Compound  Symmetry  Case  Theory  Remark  Result
clean (110) surface of tantalum  -  surface Ta atom (bonded to H and 10 Ta, and to Si of the adsorbate; level with the adsorbate-free surface's top heavy atom) beside reacted SiHCl3 (split into ClSi (on Ta), H (on Ta) and 2 × Cl (on Ta)), 0.81 nm⁻² coverage  r2SCAN on r2SCAN+rVV10 geometries  other products may be lower  initial-state Bader charge of Ta (no core hole) 0.24 e; net Bader charge of the core-ionized tantalum atom, core-hole charge included -0.52 e
cubic TiC  #225  migration of the Ta interstitial  r²SCAN  -  net atomic charge of Ta from Bader analysis, lowest-energy state 2.07 e; magnetic moment of the tantalum atom in the minimum-energy configuration 0 Bohr magnetons; ground-state relaxation volume 24.9 Å³; shortest Ta-C distance in the lowest-energy state 2.17 Å
clean (100) facet of the cubic polymorph of TaN (distorted structure)  -  surface Ta atom (bonded to 5 N, and to C of the adsorbate; 0.5 Å below the adsorbate-free surface's top heavy atom; one of 2 alike) beside intact adsorbed C2H4, 0.65 nm⁻² coverage  r2SCAN on r2SCAN+rVV10 geometries  the thin slab distorts; the surface is metastable, as it has a lower form  initial-state Bader charge of Ta (no core hole) 1.95 e; net Bader charge of the core-ionized tantalum atom, core-hole charge included 1.42 e
TiSi  Pnma  Ta migration by the interstitial mechanism, axes b < c < a  r²SCAN  -  net atomic charge of Ta from Bader analysis, lowest-energy state 0.58 e; magnetic moment of the tantalum atom in the minimum-energy configuration 0.04 Bohr magnetons; ground-state relaxation volume 26.4 Å³; shortest Ta-Si distance in the lowest-energy state 2.49 Å; shortest Ta-Ti distance in the lowest-energy state 2.58 Å